Simulation summary

We ran rev-vdW-DF2 on Te at the Se site of a free-standing 2H-phase Janus WSSe monolayer and found that its most stable charge with Fermi level in mid gap is 0.00 e.

We ran DFT-HSE06 on an adatom of Zn on free-standing monolayer 2H-WSe2 and found that its most stable charge with Fermi level in mid gap is 0.00 e and its only stable charge is 0.00 e.

When OH on S's site in free-standing monolayer MoSSe (Janus 2H) is calculated with dielectric-dependent range-separated hybrid r2SCAN (remark: a charge is only barely stable), the most stable charge with Fermi level in mid gap is 1 e, the highest stable charge is 1 e and the lowest stable charge is -1 e.

When a vacancy of In beside an adatom of H in free-standing monolayer InSe is calculated with rev-vdW-DF2, the most stable charge with Fermi level in mid gap is 0.00 e.